Simulation summary

## SnGaAu4Sb2 in No. 139, neutral Ga vacancy defect, 32-atom cell, from the pure elements
DFT-PBEsol results
energy of formation: 1.16 eV

## CuNiPdLa2 in No. 11, (110) slab, 14.1 Å film
HSEsol results
DOS within ~0.2 eV of EF: 0.552 states/eV per atom

## CuCaSb in No. 194
DFT-r2SCAN results
remark: doubtful: the average over energy may be far from the value at the Fermi level itself, and can even change the other way
DOS within ~0.4 eV of EF: 0.183 states/eV per atom

## Nb3CN2 in No. 189, (10-10) slab, 4.4 Å film
N12 results
DOS within ~0.2 eV of EF: 0.808 states/eV per atom

## Al2Ga6As7Sb in No. 8
DFT-r2SCAN results
V/N: 23.5 Å³ per atom

## ZnTa2Ti2 in No. 69, (100) slab, 5.2 Å film
DFT-PBEsol results
E_surf: 2.22 J/m²

## tau-MnAl in P4/mmm, Zr substituting for Al, 1 in 16
DFT-r2SCAN results
a-axis length: 2.765 angstrom
c: 3.569 angstrom
⟨d⟩ from the doped site to its 12 NNs: 2.744 angstrom
relative change in volume per atom: 1.793 %

## Cu4Au5Mg in No. 123
DFT-r2SCAN results
a-axis length: 3.203 angstrom
c: 14.69 angstrom
mass density: 13.92 g cm⁻³
average nearest-neighbour interatomic distance: 2.687 angstrom
minimum nearest-neighbour distance: 2.666 angstrom

## Al2GeSe in No. 122, (110) slab, 10.1 Å film
DFT-PBEsol results
IP: 4.99 eV

## MgRb2CsBr5 in No. 71, (100) slab, 7.9 Å film
HISS results
IP: 6.28 eV

## TiLaSb2 in No. 129, (101) slab, 11.9 Å film
DFT-PBEsol results
E_surf: 1.08 J/m²

## ditantalum pentoxide in No. 59, Ce at the Ta position, 25% Ce
DFT-r2SCAN results
cell spin magnetic moment: 0.945 μ_B
maximum atom-resolved spin moment: 0.254 μ_B